Simulation summary

Crystal  Symmetry  Functional  E_mix (ref. Hf8C4N and Zr8C4N, both R-3m) [meV/atom]
Hf4Zr4C4N  C2/m, #12  r²SCAN  -0.946